Crystal, Symmetry, Theory, G-modulus [GPa], Young's modulus [GPa]
LaPdBiSb, P4/nmm, r2SCAN, 29, 76
tetragonal GdPt3Si, P4mm, PBE, 64.4, 169
HfZrNi, Pnma, r2SCAN, 34, 95
orthorhombic BaCrPa2N5, Immm, r2SCAN, 102, 258
rhombohedral LiMo2S4F, R3m, r2SCAN+rVV10, 35, 86
tetragonal LiMgTi4Pd4, P4/mmm, r2SCAN, 50.1, 132
orthorhombic MoCoP, Pnma, r2SCAN, 131, 338
tetragonal VCrBeB2, P42/mnm, r2SCAN, 194, 449